Q: What does r²SCAN give for Hf₅PdSn₃ [#193]?
A: The number of electrons in occupied 5p states per Sn atom is 3.0 and the centroid of the occupied Sn 5p PDOS (EF = 0) is -3.00 eV.

Task: estimate the r²SCAN+rVV10 result for Br₆InTlZr [#163].
Answer: number of electrons in occupied 6s states per Tl atom 2.0, barycentre of the filled part of the Tl 6s band referenced to the valence band edge Ev -4.07 eV, number of electrons in occupied 6p states per Tl atom 0.8, number of electrons in occupied 5s states per In atom 1.9, barycentre of the filled part of the In 5s band referenced to the valence band edge Ev -2.14 eV and number of electrons in occupied 5p states per In atom 0.8

Q: What does r²SCAN give for FeN₃Sr₃ [#63]?
A: The number of electrons in occupied 3d states per Fe atom is 6.2, the barycentre of the filled part of the Fe 3d band referenced to the valence band edge Ev is -3.38 eV, the number of electrons in occupied 2p states per N atom is 4.6 and the barycentre of the filled part of the N 2p band referenced to the valence band edge Ev is -2.87 eV.

Q: What does r²SCAN give for Fe₂P₃Se [#6]?
A: The number of electrons in occupied 3d states per Fe atom is 7.0, the centroid of the occupied Fe 3d PDOS (EF = 0) is -1.99 eV, the number of electrons in occupied 3p states per P atom is 3.4, the centroid of the occupied P 3p PDOS (EF = 0) is -3.99 eV, the number of electrons in occupied 4p states per Se atom is 4.2 and the centroid of the occupied Se 4p PDOS (EF = 0) is -4.83 eV.

Task: estimate the r²SCAN result for CoZr₂ [#63].
Answer: number of electrons in occupied 4d states per Zr atom 3.1, centroid of the occupied Zr 4d PDOS (EF = 0) -1.85 eV, number of electrons in occupied 3d states per Co atom 7.9 and centroid of the occupied Co 3d PDOS (EF = 0) -1.99 eV

Task: estimate the r²SCAN+U result for BaF₁₂Fe₃Tl₂ [#12].
Answer: number of electrons in occupied 3d states per Fe atom 5.7, barycentre of the filled part of the Fe 3d band referenced to the valence band edge Ev -6.39 eV, number of electrons in occupied 2p states per F atom 5.7 and barycentre of the filled part of the F 2p band referenced to the valence band edge Ev -5.11 eV

Task: estimate the r²SCAN+rVV10 result for C₂₆H₂₂Bi₂Br₆S₄ [#2].
Answer: number of electrons in occupied 3p states per S atom 4.0, number of electrons in occupied 4p states per Br atom 5.4 and barycentre of the filled part of the Br 4p band referenced to the valence band edge Ev -2.24 eV

Task: estimate the r²SCAN result for NiPdPtSn [#129].
Answer: number of electrons in occupied 3d states per Ni atom 8.9, centroid of the occupied Ni 3d PDOS (EF = 0) -1.62 eV, number of electrons in occupied 4d states per Pd atom 9.4, centroid of the occupied Pd 4d PDOS (EF = 0) -3.07 eV, number of electrons in occupied 5d states per Pt atom 9.1 and centroid of the occupied Pt 5d PDOS (EF = 0) -3.29 eV

Task: estimate the r²SCAN result for Al₂MnPdPt₂Ti₂ [#115].
Answer: number of electrons in occupied 5d states per Pt atom 8.9, centroid of the occupied Pt 5d PDOS (EF = 0) -4.54 eV, number of electrons in occupied 3p states per Al atom 2.6 and centroid of the occupied Al 3p PDOS (EF = 0) -3.86 eV

Q: What does r²SCAN give for In₁₂Ir₇Sr₂ [#174]?
A: The number of electrons in occupied 5d states per Ir atom is 8.3, the centroid of the occupied Ir 5d PDOS (EF = 0) is -2.20 eV, the number of electrons in occupied 5s states per In atom is 1.1, the centroid of the occupied In 5s PDOS (EF = 0) is -5.95 eV, the number of electrons in occupied 5p states per In atom is 2.0 and the centroid of the occupied In 5p PDOS (EF = 0) is -3.60 eV.

Task: estimate the r²SCAN result for Mo₃RuV₃ [#11].
Answer: number of electrons in occupied 3d states per V atom 3.9, centroid of the occupied V 3d PDOS (EF = 0) -1.97 eV, number of electrons in occupied 4d states per Mo atom 5.3, centroid of the occupied Mo 4d PDOS (EF = 0) -2.81 eV, number of electrons in occupied 4d states per Ru atom 7.2 and centroid of the occupied Ru 4d PDOS (EF = 0) -3.37 eV

Q: What does r²SCAN give for O₃PtSr [#62]?
A: The number of electrons in occupied 5d states per Pt atom is 7.7, the barycentre of the filled part of the Pt 5d band referenced to the valence band edge Ev is -3.97 eV, the number of electrons in occupied 2p states per O atom is 5.0 and the barycentre of the filled part of the O 2p band referenced to the valence band edge Ev is -3.24 eV.